Computed values

tin silicide (SnSi2) in P3m1, (11-20) surface plane, 4.1 Å slab, dangling bonds saturated with H by PW91 → IP 5.1 eV